Calculated properties

## Ta2WZrC4 [No. 65]
GGA-PBEsol results
bulk modulus B0: 329 GPa

## GaAs [P42/mnm], +2.4% biaxial strain in the (001) plane
HSE06 hybrid DFT results
a-axis lattice constant: 7.109 Å
lattice parameter c: 3.976 Å
theoretical density: 4.782 g cm⁻³
average nearest-neighbor distance: 2.465 Å
shortest Ga nearest-neighbour distance: 2.465 Å
d_max from Ga to its first coordination shell: 2.524 Å
measured: unstrained GaAs (zincblende, F-43m): density 5.31 g/cm³ (300 K)

## Zr3C2S [No. 194]
MACE-MPA-0 (machine-learned potential) results
lowest zone-center optical phonon frequency (negative if imaginary): 75.04 cm-1

## LuBiO2I2 [No. 99]
r²SCAN+D3(BJ) results
lowest zone-center optical phonon frequency (negative if imaginary): 46.00 cm-1

## Ga5P2As3 [C2]
GFN1-xTB (tight binding) results
average volume per atom: 23.3 A^3/atom

## InAl2P2As [I-4m2], -1.2% uniaxial strain along [110]
DFT-LDA results
calculated Eg^dir: 1.554 eV

## cooperite (platinum(II) sulfide)
HSE06 hybrid DFT results
calculated Eg: 1.71 eV
measured: band gap 0.64 eV (thermal gap)

## TiAgCu4 [No. 216]
r²SCAN-L results
near-Fermi-level density of states (DOS, window half-width ≈ 0.2 eV): 0.687 states/eV per atom

## Ba2O8IBr3 [C2]
SevenNet-l3i5 (machine-learned potential) results
frequency of the highest optical mode at Γ in the computed cell: 706.8 cm-1

## LiAgIn2Se3Te [No. 1]
N12 results
directional harmonic mean hole mass ⟨1/mh*⟩⁻¹: 0.310 m₀

## Ga4Al3PAs6 [No. 160]
SevenNet-0 (machine-learned potential) results
average volume per atom: 23.2 A^3/atom

## MgHfZnGa [No. 47], (010) plane strained biaxially by +2.25%
r2SCAN meta-GGA results
d_max from Zn to its first coordination shell: 2.998 Å
strain perpendicular to the (010) plane: -1.542 %

## BeCu2 [No. 139]
r2SCAN meta-GGA results
remark: doubtful
mean Fermi velocity ⟨vF⟩: 10.24 10⁵ m/s

## Hg2Mg2Se3Te [P-4m2], +1.6% biaxial strain in the (100) plane
HSE06 hybrid DFT results
average volume per atom: 29.8 A^3/atom

## SrLuAgSe3 [No. 63]
GGA-PBEsol results
average volume per atom: 24.0 A^3/atom

## In4GaP3Sb2 [No. 160], (11-20) plane strained biaxially by -0.8%
GGA-PBEsol results
remark: without LO-TO splitting
ω_max(Γ): 317 cm-1

## ZnInPS [No. 160]
r2SCAN meta-GGA results
E_form: -0.62 eV atom⁻¹

## ordered Ti0.25Zr0.75 [No. 221]
r2SCAN meta-GGA results
room-temperature resistivity: 43.2 μΩ cm

## In2Al3As4Sb [R3m]
GGA-PBEsol results
remark: doubtful: the gap is so narrow that the bands may be inverted
average electron effective mass: 0.04 m₀

## monoclinic barium carbonate, under an applied pressure of 4 GPa
HSE06 hybrid DFT results
calculated Eg^dir: 6.594 eV

## ZnAl4Sb4S [No. 160], shear strain of +3.38% between the [0001] and [1-100] directions
GGA-PBEsol results
lowest zone-center optical phonon frequency (negative if imaginary): 35.60 cm-1

## InB4P4Sb [No. 82]
r2SCAN meta-GGA results
E_form: -0.13 eV atom⁻¹

## HfTaGaC [No. 164], (11-20) plane strained biaxially by -1%
r2SCAN meta-GGA results
average volume per atom: 14.9 A^3/atom

## wurtzite gallium phosphide, (10-10) plane strained biaxially by -0.75%
r²SCAN+D3(BJ)-ATM results
static relative permittivity: 10.9
measured: unstrained GaP (zincblende, F-43m): static permittivity 11.1 (300 K)